Calculated properties

We ran AM05 on RhCo2Al3 (P4/mmm) and found that its net spin moment is 0.0 μB/atom.
When ErPdSn (P-62m) is calculated with DFT (PBEsol), the net spin moment is 0.9 μB/atom.
We ran DFT (LDA) on AgMn2InTe4 (I-42m) (+1.5% biaxial strain in the (001) plane) and found that its net spin moment is 0.0 μB/atom.
When Mn2Ge (P63/mmc) ([0001]–[11-20] shear strain: +1.5%) is calculated with DFT (LDA), the net spin moment is 1.6 μB/atom.
We ran DFT (r2SCAN) on CaMn2P2 (P-3m1) and found that its net spin moment is 1.2 μB/atom.
We ran r²SCAN+rVV10 on Fe2NiZnN (P4/mmm) and found that its net spin moment is 1.0 μB/atom.
When MgPd3Co2 (P-3m1) is calculated with hybrid DFT (HSE06), the net spin moment is 0.7 μB/atom.
We ran optB88-vdW on MnPd5 (Cmmm) and found that its net spin moment is 0.8 μB/atom.